We ran r²SCAN on NaHg4 (I4/m) and found that its shear modulus is 5 GPa and its Young's modulus is 13 GPa.
We ran r2SCAN+rVV10 on Zr3TiO8 (P21/c) and found that its shear modulus is 81.1 GPa and its Young's modulus is 215 GPa.
We ran r2SCAN+rVV10 on CoGaTe3 (P-3m1) and found that its shear modulus is 19 GPa and its Young's modulus is 48 GPa.
When ReOs6Ir (Pmm2, no. 25) is calculated with r²SCAN, the shear modulus is 270 GPa and the Young's modulus is 668 GPa.
We ran r2SCAN+U on UWO6 (P4, no. 75) and found that its shear modulus is 62 GPa and its Young's modulus is 139 GPa.
We ran r²SCAN on LuAlTeO6 (P312, no. 149) and found that its shear modulus is 95 GPa and its Young's modulus is 241 GPa.
We ran r2SCAN+D4 on AsP (R3m, no. 160) and found that its shear modulus is 43 GPa and its Young's modulus is 100 GPa.
When Si2ON2 (Imm2) is calculated with r²SCAN, the shear modulus is 95 GPa and the Young's modulus is 227 GPa. Measurements on Si2ON2 (Cmc21) find a shear modulus of 100 GPa (ceramic, 99.6% dense) and a Young's modulus of 220 GPa (ceramic, hot-pressed).
We ran r²SCAN on TaNiB (Pnma, no. 62) and found that its shear modulus is 187 GPa and its Young's modulus is 461 GPa.
We ran r2SCAN+U on Tl2VO3 (P21/m, no. 11) and found that its shear modulus is 10 GPa and its Young's modulus is 26 GPa.
We ran r2SCAN+U on Mg6ZnVO8 (P4/mmm, no. 123) and found that its shear modulus is 121 GPa and its Young's modulus is 295 GPa.
We ran GGA-PBEsol on Ta2MoCN2 (P3m1, no. 156) and found that its shear modulus is 242 GPa and its Young's modulus is 593 GPa.
We ran r²SCAN on Lu3O4F (C2, no. 5) and found that its shear modulus is 52.5 GPa and its Young's modulus is 138 GPa.
We ran r²SCAN on YCuGa6 (P4/mmm, no. 123) and found that its shear modulus is 32 GPa and its Young's modulus is 85 GPa.
When Nd2PdPtO5 (P42/m, no. 84) is calculated with r²SCAN, the shear modulus is 61 GPa and the Young's modulus is 162 GPa.
We ran r2SCAN+U on Cu13Mg6Co3RhSb3O26 (R3) and found that its shear modulus is 58 GPa and its Young's modulus is 152 GPa.
We ran r²SCAN on LiYMgMoN4 (Pc, no. 7) and found that its shear modulus is 30 GPa and its Young's modulus is 82 GPa.
We ran r²SCAN on Nb2V2C3 (C2/m) and found that its shear modulus is 145 GPa and its Young's modulus is 362 GPa.
When AgRh3As2Se6 (P1, no. 1) is calculated with r2SCAN+rVV10, the shear modulus is 60 GPa and the Young's modulus is 153 GPa.
When ZnSb2O4 (P42/mbc, no. 135) is calculated with r2SCAN+rVV10, the shear modulus is 17 GPa and the Young's modulus is 46 GPa.
When SrRhGeH (P4/mmm, no. 123) is calculated with r²SCAN, the shear modulus is 43 GPa and the Young's modulus is 106 GPa.
We ran r²SCAN on Li3MgZrNb3W4O24 (R3, no. 146) and found that its shear modulus is 53 GPa and its Young's modulus is 135 GPa.
When CdSiP2 (Pna21) is calculated with r²SCAN, the shear modulus is 42 GPa and the Young's modulus is 107 GPa.
We ran r2SCAN+rVV10 on In2Se3 (P21, no. 4) and found that its shear modulus is 15 GPa and its Young's modulus is 40 GPa.